Calculated properties

crystal & space group & case & method & result & expt. \\
\hline
Fe4BP & No. 97 & - & DFT (r2SCAN) & density 7.21 g/cm³; energy above competing phases 122 meV/atom; cohesive energy 4.87 eV/atom; states at Fermi level 0.64 per eV per atom & - \\
filled skutterudite LaRu4As12 & No. 204 & - & DFT (r2SCAN) & net magnetic moment 0.0 μB per atom & - \\
TaCo2Ir & No. 139 & - & DFT (r2SCAN) & volume 13 Å³ per atom & - \\
RbBe2CN3 & No. 5 & - & r²SCAN+rVV10 & density 2.63 g/cm³; energy above competing phases 17 meV/atom; cohesive energy 5.22 eV/atom & - \\
germanium arsenide & No. 160 & - & r²SCAN+D4 & formation energy 0.0 eV per atom & - \\
KNa3Mg4F12 & Im-3 & - & DFT (r2SCAN) & calculated band gap 8.0 eV & - \\
niobium oxytrifluoride & No. 79 & - & hybrid DFT (HSE06) & calculated least direct gap 5.82 eV & - \\
B1 manganese(II) oxide & - & - & r²SCAN+rVV10 & largest atomic moment 4.16 μB; magnetisation 0.00 T; lead of parallel spins over the best other order -123.2 meV per magnetic atom & ordered moment 4.79 μB (for Mn) \\
EuMo6S8 & No. 148 & - & DFT (r2SCAN) & density 5.78 g/cm³; energy above competing phases -45 meV/atom; cohesive energy 5.03 eV/atom; states at Fermi level 0.73 per eV per atom & - \\
Mg3ZnS4 & No. 31 & - & r²SCANh & formation energy -1.5 eV per atom & - \\
ThNi2Pt3 & No. 44 & - & DFT (r2SCAN) & net magnetic moment 0.0 μB per atom & - \\
CaIrSn3 & No. 107 & - & DFT (PBE) & formation energy -0.4 eV per atom & - \\
Hf5TaSn2B & No. 38 & - & DFT (r2SCAN) & volume 19 Å³ per atom & - \\
BiRhBr & P21/c & - & r²SCAN+rVV10 & formation energy -0.2 eV per atom & - \\
RbInPb & No. 129 & - & DFT (r2SCAN) & formation energy -0.3 eV per atom & - \\
SrSb3 & No. 12 & - & r²SCAN+rVV10 & formation energy -0.6 eV per atom & - \\
indium(I) chloride & No. 62 & start: HSE06 & GW (G₀W₀@HSE06) & calculated band gap 2.5 eV & - \\
Co5Ni3 & No. 194 & - & DFT (r2SCAN) & net magnetic moment 1.4 μB per atom & - \\
Y2FeGa6 & No. 225 & - & DFT (PBE) & largest atomic moment 1.68 μB; magnetisation 0.12 T; size of the spin polarisation at Fermi level 49 %; lead of parallel spins over the best other order 16 meV per magnetic atom & - \\
KScS2 & R-3m & - & r²SCAN+rVV10 & density 2.72 g/cm³; energy above competing phases -103 meV/atom; cohesive energy 4.87 eV/atom & - \\
NiTaReO6 & P42nm & - & DFT (r2SCAN) & formation energy -2.1 eV per atom & - \\
K2HgCdP2 & No. 72 & - & r²SCAN+rVV10 & volume 25 Å³ per atom & - \\
Ni2In-type Zr2Al & - & - & DFT (r2SCAN) & bulk modulus 108 GPa & - \\
Cs2SiP2 & No. 72 & - & r²SCAN+rVV10 & calculated band gap 1.6 eV & - \\
iron(III) tantalate & No. 14 & - & r²SCAN+rVV10 & volume 11 Å³ per atom & - \\
Cs2NiPdCl6 & No. 225 & - & r²SCAN+U+rVV10 & formation energy -1.4 eV per atom & - \\
sodium tetrafluoroborate & No. 180 & - & DFT (r2SCAN) & formation energy -3.2 eV per atom & NaBF4 (Cmcm): formation enthalpy -1774 kJ/mol (single crystal, 298 K) \\
NaLiTa2S4 & No. 164 & - & DFT (r2SCAN) & volume 17 Å³ per atom & - \\
Ba2SbCl & No. 166 & - & HSEsol & volume 39 Å³ per atom & - \\
beryllium metaphosphate & No. 14 & - & DFT (r2SCAN) & formation energy -2.5 eV per atom & - \\
LiH5TeO6 & No. 7 & - & r²SCAN+rVV10 & density 3.67 g/cm³; energy above competing phases 7 meV/atom; cohesive energy 3.78 eV/atom & - \\
La2Th3O9 & No. 164 & - & DFT (PBE) & formation energy -3.7 eV per atom & - \\